Computed values

Q: What does r²SCAN+rVV10 on rescaled rev-vdW-DF2 geometries give for substitutional Sc at the Al site 2.1 Å below the Al/Ni-terminated NiAl(110) surface (remark: the same calculation in rev-vdW-DF2 missed its lab check on pure metals)?
A: The substitution energy E$_{sub}$ (Sc on the Al site, elemental solid reference states) is 0.61 eV and the segregation energy E$_{seg}$ with respect to the same type of site at a depth of 4.2 Å (negative if this site is favoured) is -0.11 eV.

Q: What does DD-PBE0 on HSE06 geometries give for osmium substituting for gallium in monoclinic IGZO (space group P2/m) (Ga and Zn ordered in rows, charge +2, spin 1/2, about Cs symmetry, nucleus: Os with 5 O at 1.82 to 2.06 Å, part of the defect and with the most spin)?
A: The ∫(ρ↑ − ρ↓) dV over the atom's Voronoi cell is 0.680 electrons.

Q: What does HSE06 on r²SCAN geometries give for a Ga atom (with a share of the trapped electrons; neighbours O at 1.87, 1.89 and 1.94 Å; nearest metal In at 2.65 Å; 4.68 Å from the defect) at interstitial H (charge -1; as a hydroxyl; nearest metals Ga at 2.3 Å, In at 2.5 Å, In at 2.7 Å, In at 2.9 Å and Zn at 3.2 Å) in amorphous multicomponent oxide with In, Ga and Zn cations in a mole ratio of 2:2:1 (remark: such values missed their lab check; a learned potential made the glass; metals trap two of the electrons, and in HSE06 such forms are almost never as stable as charge +1)?
A: The NQCC C_Q for Ga-71 is -17.1 MHz and the asymmetry parameter η of the electric field gradient tensor is 0.76.

Task: estimate the r2SCAN meta-GGA result for an In atom (bonded to 5 O; to 6 O without the defect; 3.30 Å from the defect) at interstitial H (charge +1; as a hydroxyl; nearest metals Ga at 2.3 Å, Ga at 2.5 Å, In at 2.7 Å, In at 3.1 Å and In at 3.3 Å) in a-In-Ga-O (cation ratio In:Ga = 2:1) (remark: not checked against measurements; a learned potential made the glass; includes a lasting rearrangement of the glass; without the cell's charged background, about 0.2 eV higher per unit of positive charge; with the core hole its sign may differ).
Answer: In 1s BE shift (initial state only) vs. mean In BE of the defect-free film -0.04 eV and In 1s binding energy shift in the initial-state approximation, relative to the same atom without the defect 0.07 eV

Task: estimate the r²SCAN+rVV10//rev-vdW-DF2 result for the reaction Ru(PhEt)(chd)* + O* → Ru(chd)* + cyclo[C(CH2CH3)(O)CHCHCHCHCH]* on Ru(0001) (PhEt: ethylbenzene, chd: 1,3-cyclohexadiene) (remark: this method puts whole depositions too far uphill).
Answer: Δ$_r$E for separately adsorbed species -1.09 eV

Q: What does ωB97M-V//ωB97X-D3(BJ) give for the gas-phase dissociative ionization e⁻ + SiF2(OMe) → SiF(OMe)⁺ + F + 2 e⁻ (remark: not checked against measurements)?
A: The 0 K thermochemical threshold energy is 13.84 eV.

Task: estimate the optB88-vdW//rev-vdW-DF2 result for the reaction CuCl* → Cu* + Cl* on Al-terminated θ-CuAl2(001) precovered with 3.4 CH3CH(CH2)CH3 per nm² (slab area 1.46 × 10⁻¹⁴ cm² per cell) (remark: this method puts whole depositions too far uphill; the surface itself rearranges).
Answer: Δ$_r$E for separately adsorbed species -0.67 eV

Task: estimate the r²SCAN-D4//ωB97X-D3(BJ) result for the gas-phase silylation Al(CH3CH(CH3)O)(CH3)2 + Si2H6 → Al(SiH3)(CH3)2 + SiH3OCH(CH3)2 (remark: not checked against measurements).
Answer: ΔH$_{rxn}$ at 298 K 59.1 kJ mol⁻¹

Q: What does r²SCAN+rVV10 give for the reaction Si-O + HF → Si-F + H-O of one molecule with one Si-O bond in porous carbon-doped oxide (SiCOH) with a methyl-to-silicon ratio of 2:3 (Si$_{27}$C$_{18}$O$_{45}$H$_{54}$ supercell) (molecule in place ahead of cleavage of one typical 1.63 Å bond, between the attacked Si center with 3 O and 1 C ligands and a leaving O shared by 2 Si at an angle of 133 degrees) (remark: the glass is a bond-switching model)?
A: The attacked-Si Bader charge is 3.14 e, the QTAIM charge of the leaving O atom is -1.63 e, the net Bader charge on the reacting molecule's F is -0.81 e and the net Bader charge on the transferring H is 0.76 e.

Task: estimate the r²SCAN ΔSCF on r²SCAN+rVV10 geometries result for a Cl atom (bonded to Al; accepting 2 H bonds from O) of intact adsorbed AlMe2Cl on α-cristobalite SiO$_2$(101) surface with 4.9 single silanol groups per nm² (adsorbed at a surface density of 0.61 × 10¹⁴ per cm²) (remark: its lab check passed, but had no case like this).
Answer: Cl 2p3/2 binding energy (referenced to the vacuum level of the adsorbate-free surface, calibrated to one measured line) 204.63 eV

Task: estimate the r2SCAN meta-GGA result for an O atom (neighbours Ga at 1.82 Å (which has 4 O), Zn at 1.94 Å (4 O), Zn at 2.08 Å (5 O)) in amorphous multicomponent oxide with In, Ga and Zn cations in a mole ratio of 1:1:4 (defect-free, melt-quenched sample 1) (remark: not checked against measurements; a learned potential made the glass).
Answer: O 1s BE shift (initial state only) vs. mean O BE of the defect-free film -0.20 eV

Task: estimate the LAK on r²SCAN geometries result for an O atom (bonded to 1 Ga and 2 Zn; 2.63 Å from the defect) at interstitial H (charge -1; as H on metal; nearest metals Zn at 1.7 Å, Zn at 1.7 Å, Ga at 2.8 Å, Ga at 3.0 Å and Ga at 3.4 Å) in amorphous multicomponent oxide with In, Ga and Zn cations in a mole ratio of 1:3:2 (remark: such values missed their lab check; a learned potential made the glass; usually not the lowest form at this charge; the sign means little, as η is near 1).
Answer: electric quadrupole coupling constant C_Q of the O-17 nucleus -4.04 MHz

Task: estimate the r²SCAN-D4//ωB97X-D3(BJ) result for the gas-phase dissociative ionization e⁻ + c-Si6H12 → H11Si6⁺ (SMILES [SiH]1[SiH2][SiH2][SiH2][SiH2][SiH2]1) + H + 2 e⁻ (parent molecule: cyclohexasilane) (remark: not checked against measurements).
Answer: 0 K thermochemical threshold energy 10.03 eV

Q: What does rev-vdW-DF2//r²SCAN+rVV10 give for the reaction RuCp2 → C10H9Ru* + H* (by C-H scission; RuCp2 = bis(cyclopentadienyl)ruthenium) at a full inhibitor layer of aniline (bound by aniline → C6H6N* + ½ H2; 5.4 per nm²), less one molecule per cell, on clean copper (111) surface (1.48 nm² of surface per supercell) (remark: not checked against measurements; a higher saddle may lie on the way)?
A: The TS energy relative to separated reactants is 3.14 eV, the activation energy from the adsorbed state is 3.67 eV and the increase in TS energy caused by the inhibitor, relative to the uninhibited surface, each at its best site is 2.67 eV.

Task: estimate the r²SCAN+rVV10 result for N_Se in free-standing puckered monolayer SnSe (remark: not checked against measurements).
Answer: E$_f$(q = 0), N$_2$ gas and solid Se references 2.42 eV

Q: What does ωB97M-V//r²SCAN+rVV10 give for the reaction [C2H3O2]* + Ru(tmm)(CO)3 → [C2H3O2]Ru(tmm)(CO)2* + CO (Ru(tmm)(CO)3 = tricarbonyl(trimethylenemethane)ruthenium) at a full inhibitor layer of acetic acid (bound by AcOH + OH* → C2H3O2* + H2O; 4.1 per nm²), less one molecule per cell, on non-crystalline TiO$_2$ with 4.1 surface OH groups per square nanometer (1.46 nm² of surface per supercell) (remark: not checked against measurements; one patch of a glass that a learned potential made)?
A: The reaction energy from the separated reactants to the adsorbed products is 0.47 eV.

Q: What does r2SCAN meta-GGA give for wurtzite AlN with Sc on 8.33% of the cation sites ((0001) film at -3% biaxial strain, one quasi-random Al44Sc4N48 cell) (remark: the same calculation in HSE06 missed its lab check)?
A: The computed bandgap energy (counting any defect levels) is 4.93 eV.

Task: estimate the PBEsol + Kubo-Greenwood result for randomly placed Al vacancies in Al3Sc (space group Pm-3m) (2.9 per 100 lattice sites, or 4% of the Al sites, atoms at rest, averaged over directions) (remark: not checked against measurements).
Answer: residual (zero-temperature) resistivity 29.6 μΩ-cm and ratio of residual resistivity ρ$_0$ to defect content 10 μΩ cm per % of sites

Task: estimate the HSE06 hybrid DFT result for the Cl_O defect in a-Ga-Zn-O (Ga/Zn = 2/1) (O site originally coordinated by two Ga (1.84, 1.88 Å) and one Zn (1.96 Å), Fermi level at the CBM, referenced to ½Cl$_2$ and ½O$_2$) (remark: a learned potential made the glass; not checked against measurements; one site in one model).
Answer: E$_{form}$, charge state +1 2.35 eV

Task: estimate the HSE06 on r²SCAN geometries result for an O atom (neighbours Ga at 1.89 Å (which has 3 O), Ga at 1.90 Å (5 O), Ga at 2.09 Å (5 O), Zn at 2.23 Å (5 O); 3.09 Å from the defect) at an O vacancy (charge +1; the missing O was bonded to 2 Ga and 1 Zn; nearest metals Ga at 1.7 Å, Zn at 2.0 Å, Ga at 2.6 Å, Zn at 3.4 Å and Ga at 3.5 Å) in amorphous multicomponent oxide with In, Ga and Zn cations in a mole ratio of 1:2:1 (remark: not checked against measurements; a learned potential made the glass; this form is never the stable one in HSE06).
Answer: ¹⁷O isotropic hfcc -65.9 MHz, oxygen-17 principal hyperfine parameter A of smallest magnitude -56.3 MHz, ¹⁷O hyperfine tensor eigenvalue of second-largest magnitude -56.6 MHz and ¹⁷O hyperfine coupling A$_{zz}$ (largest-magnitude principal value) -84.8 MHz

Q: What does r²SCAN+rVV10 give for an S atom (in CH3S; bonded to C, and to 2 Ru of the surface) of reacted MeSH (split into CH3S (on Ru) and H (on Ru)) on clean (110)-oriented RuAl surface (adsorbed at a surface density of 1.00 × 10¹⁴ per cm²) (remark: other products may be lower)?
A: The S-C bond distance is 1.83 Å, the minimum adsorbate–substrate bond length d(S–Ru) is 2.29 Å, the max. S-Ru bond length (adsorbate-substrate) is 2.31 Å and the perpendicular height above the outermost heavy atom of the adsorbate-free substrate is 1.9 Å.

Task: estimate the CCSD(T)//ωB97X-D3(BJ) result for the gas-phase dissociative electron attachment e⁻ + AlMe(tBu) → Al(tBu) + CH3⁻ (remark: not checked against measurements).
Answer: 0 K thermochemical threshold energy 1.81 eV

Task: estimate the scalar-relativistic CCSD(T) result for the isolated neutral O–Zr diatomic system (lowest-lying state found, unrestricted orbitals) (remark: less sure, as one determinant describes the pair poorly; unlike r2SCAN's).
Answer: excess of α over β electrons at an interatomic distance of 0.7 Å 2

Task: estimate the HSE06 on r²SCAN geometries result for an In atom (bonded to 6 O; 2.53 Å from the defect) at interstitial H (charge +1; as a hydroxyl; nearest metals Zn at 2.5 Å, Zn at 2.5 Å, In at 2.5 Å, Ga at 2.8 Å and Ga at 2.8 Å) in amorphous multicomponent oxide with In, Ga and Zn cations in a mole ratio of 4:2:3 (remark: such values missed their lab check, which had only other elements; a learned potential made the glass).
Answer: ¹¹⁵In quadrupolar coupling constant C_Q -389 MHz

Q: What does B2GP-PLYP-D3(BJ)//ωB97X-D3(BJ) give for the gas-phase dissociative ionization e⁻ + Ir(cod) → Ir⁺ + cod + 2 e⁻ (cod: 1,5-cyclooctadiene) (remark: not checked against measurements; includes a large, rough spin-orbit shift; a ground state's spin is unsure)?
A: The 0 K thermochemical threshold energy is 12.33 eV.

Task: estimate the PBE0-D3(BJ)//ωB97X-D3(BJ) result for the gas-phase ion-pair formation e⁻ + RuCp(CO)2 → RuCp(CO)⁻ + CO⁺ + e⁻ (remark: not checked against measurements).
Answer: 0 K thermochemical threshold energy 15.21 eV

Q: What does r²SCAN+rVV10 give for the reaction Si-CH3 + HBr → Si-Br + CH4 of one molecule with one Si-CH3 bond in non-crystalline SiCN hydrogenated to 39 at.% H (cell formula Si$_{36}$N$_{22}$C$_{28}$H$_{54}$) (molecule alongside but not yet reacted, at one 1.87 Å bond between the attacked Si (bonded to 1 N, 3 C) and the leaving C (bonded to 3 H, 1 Si, at 111°, 111° and 112° to the bond), selected for its low transition state) (remark: the glass is a bond-switching model)?
A: The internuclear distance r between the attacked silicon and the leaving carbon is 1.88 Å, the distance from the molecule-derived Br to the attacked Si site is 4.31 Å, the distance of the transferred hydrogen atom from the molecule's bromine atom is 1.43 Å and the distance of the transferred hydrogen atom from the leaving carbon atom is 2.64 Å.

Q: What does HSE06-D3(BJ)//r²SCAN+rVV10 give for the reaction [CHO2]* + Ru(EtCp)2 → EtCp* + [CHO2]Ru(EtCp) (Ru(EtCp)2 = bis(ethylcyclopentadienyl)ruthenium) at a full inhibitor layer of HCOOH (bound by HCOOH + NH2* → CHO2* + NH3; 4.3 per nm²), less one molecule per cell, on a-Si$_3$N$_4$ slab terminated by NH$_2$ (4.3 nm⁻²) and NH (4.3 nm⁻²) (1.16 nm² of surface per supercell) (remark: not checked against measurements; a higher saddle may lie on the way; crowded by its periodic images; from a constrained structure, not a true saddle; its edge-sharing tetrahedra may be unusually reactive; one patch of a glass that a learned potential made; the slab has a lower form)?
A: The activation energy from the adsorbed state is 4.45 eV.

Task: estimate the ωB97M-V//ωB97X-D3(BJ) result for the gas-phase dissociative electron attachment e⁻ + SiMe3(NHtBu) → SiMe2(NHtBu)⁻ + CH3 (remark: not checked against measurements).
Answer: 0 K thermochemical threshold energy 3.04 eV

Task: estimate the transition-state theory on HSE06//r²SCAN+rVV10 with r²SCAN+rVV10's prefactor result for a single Cu adatom on bare wurtzite ZnO(10-10) (remark: the same calculation in r2SCAN+rVV10 missed its lab check on barriers).
Answer: single-path hopping rate in the second most favourable direction at 25 °C 0.00074 s⁻¹, single-path hopping rate in the second most favourable direction at 100 °C 1.1 s⁻¹, single-path hopping rate in the second most favourable direction at 250 °C 4600 s⁻¹ and single-path hopping rate in the second most favourable direction at 400 °C 460000 s⁻¹

Task: estimate the r2SCAN meta-GGA result for the Mg_Ga substitutional defect near the amorphous SiO$_2$–amorphous InGaZnO$_4$ interface, model 2 (in the amorphous InGaZnO$_4$, 3.9 Å away from interface 1) (remark: one site in one model; shallow levels aren't counted).
Answer: most stable defect charge state with the Fermi energy at the amorphous InGaZnO$_4$ valence-band edge 1 e and stable defect charge for the Fermi level at the bottom of the conduction band of amorphous InGaZnO$_4$ -1 e

Task: estimate the r2SCAN meta-GGA result for germanium substituting for cerium in ceria (CeO$_2$).
Answer: shortest Ge–O bond length, q = 0 1.84 Å and displacement of Ge from the lattice site in charge state 0 0.00 Å